Simulation summary

DFT-PBEsol predicts that orthorhombic BaAl2Se2Te2 [Cccm] (+2% [100] uniaxial strain) has a volume of 31.6 Å³/atom.
PBEsol+SOC predicts that PrMn2SiGe [Cmcm] has a largest orbital moment on one atom, in size of 1.480 μB.
DFT-PBEsol predicts that cubic Pt7Ni [Fm-3m] (-1% biaxial strain parallel to (001)) (remark: without LO-TO splitting) has a top optical phonon of 218 cm-1.
RPA@r2SCAN predicts that orthorhombic TiTaB2 [Amm2] has an energy of formation of -0.87 eV/atom.
DFT-HSE06 gives BaPtTe [I41md] (remark: doubtful: the gap is so narrow that the bands may be crossed or inverted) a computed smallest direct gap of 0.125 eV.
DFT-r2SCAN predicts that tetragonal SrRuIrSi2 [I-4m2] has a lattice constant a of 4.184 Å, a lattice constant c of 10.32 Å, a density of 8.033 g/cm³ and a mean distance to the nearest neighbour of 2.560 Å.
DFT-PBEsol predicts that MgIn2Se4 [I-42m] (+1.6% biaxial strain in the (110) plane, other dimensions held) has a lowest optical phonon at the zone centre (negative if imaginary) of 62.25 cm⁻¹.
DD-RSH-CAM predicts that MgGa2GeN4 [I-42m] (on the lattice of MgAl2GeN4) has a computed smallest direct gap of 4.337 eV.
rigid-ion Morse (force field) predicts that tetragonal SrCu2O2 [I41/amd] (uniaxially strained by +2% along [001], zero transverse strain) (remark: doubtful: it relaxed to a cell whose proportions differ from the given one's by over 8%) has an energy relative to the unstrained cell of 3.128 meV/atom and a uniaxial stress, positive in tension of 3.481 GPa.
DFT-PBEsol gives MgPb2SnS4 [P2/m] (+2.4% uniaxial strain along [100]) an energy relative to the unstrained cell of 2.491 meV/atom and a uniaxial stress, positive in tension of 1.424 GPa.
rSCAN gives orthorhombic Ta2TiC3 [Immm] a density of states within about 0.2 eV of the Fermi level of 0.292 states/eV per atom.
DFT (LDA) predicts that Mg2Cd2ZnSe5 [I-4m2] has an energy of formation of -0.82 eV/atom.
r2SCAN-L gives hexagonal HfZrSnN [P-6m2] an energy of formation of -1.11 eV/atom.
DFT-HSE06 predicts that orthorhombic Ti3Ir2ZnGaAl2 [Amm2] has a density of states within about 0.2 eV of the Fermi level of 0.576 states/eV per atom.
PET-OMAD-S (machine-learned potential) predicts that monoclinic NbW4Mo [C2/m] (at 6 GPa) (remark: without LO-TO splitting) has a top optical phonon of 272 cm-1.
DFT (LDA) gives orthorhombic BaMg2O3 [Immm] a volume of 12.7 Å³/atom.
PET-MAD-S 1.6 (machine-learned potential) predicts that tetragonal SrTiPt2In [I-4m2] has an elastic constant C44 of 28.29 GPa, a Poisson's ratio (Hill average) of 0.359, a longitudinal speed of sound in a polycrystal of 3.691 km/s, a transverse speed of sound in a polycrystal of 1.729 km/s and an elastic Debye temperature of 207.9 K.
PET-OMAD-S (machine-learned potential) gives rhombohedral K2CdSnCl6 [R-3] a shear modulus (Hill average) of 6.67 GPa, a Young's modulus (Hill average) of 18.45 GPa, an elastic constant C11 of 44.50 GPa, an elastic constant C12 of 27.44 GPa, an elastic constant C13 of 20.58 GPa and an elastic constant C33 of 26.71 GPa.
DFT-PBEsol predicts that tetragonal Sr2GaO4 [I4/mmm] has a volume of 13.4 Å³/atom.
DFT-HSE06 predicts that rhombohedral Pb5Se4Te [R3m] has a volume of 40.0 Å³/atom.
r2SCAN-L gives rhombohedral Au2In2BiSb [R3m] a volume of 26.4 Å³/atom.
DFT-PBEsol predicts that orthorhombic LaPdHgGa2 [F222] has a density of states within about 0.4 eV of the Fermi level of 0.609 states/eV per atom and a highest zone-centre vibration of the computed cell of 226.6 cm⁻¹.
DFT-PBEsol predicts that rhombohedral Al6GaP4As3 [R3m] has a hole mass (harmonic mean over directions) of 0.285 m_e.
MACE-MPA-0 (machine-learned potential) gives trigonal VInBiF6 [P3] (remark: doubtful: it relaxed to a cell whose proportions differ from the given one's by over 8%) a lowest optical phonon at the zone centre (negative if imaginary) of 12.60 cm⁻¹.
DFT-PBEsol gives rhombohedral Sc2InS [R3m] a resistivity times mean free path, ρλ (in the basal plane) of 15.53 10⁻¹⁶ Ω m², a resistivity times mean free path, ρλ (along c) of 33.92 10⁻¹⁶ Ω m², a Poisson's ratio (Hill average) of 0.256, a longitudinal speed of sound in a polycrystal of 5.449 km/s, a transverse speed of sound in a polycrystal of 3.122 km/s and an elastic Debye temperature of 378.5 K.
DFT-r2SCAN gives tetragonal ZnSc3Ru2 [P4/mmm] a volume of 17.1 Å³/atom.
DFT-HSE06 gives cubic ScCu4Al [F-43m] a volume of 14.0 Å³/atom.
r2SCAN+D3(BJ) gives monoclinic lithium platinate [C2/m] (at 15 GPa) (remark: without LO-TO splitting) a top optical phonon of 665 cm-1.
DFT-PBEsol predicts that rhombohedral HgZnTe2 [R3m] has a lowest optical phonon at the zone centre (negative if imaginary) of 27.41 cm⁻¹, a mean lattice thermal conductivity at 300 K of 2.372 W/(m K), a lattice thermal conductivity across the c axis at 300 K of 2.588 W/(m K) and a mean lattice thermal conductivity at 300 K with a single isotope of each element of 2.392 W/(m K).
DD-r2SCANH predicts that tetragonal CaSc2Se4 [I422] has a computed smallest direct gap of 2.574 eV.
HSE06+D3 gives orthorhombic silicon diselenide [Ibam] (at 2 GPa) a lowest optical phonon at the zone centre (negative if imaginary) of 65.22 cm⁻¹.
PET-OMat-S (machine-learned potential) gives tetragonal Ag2CuSbTe4 [I-42m] a lowest optical phonon at the zone centre (negative if imaginary) of 14.51 cm⁻¹.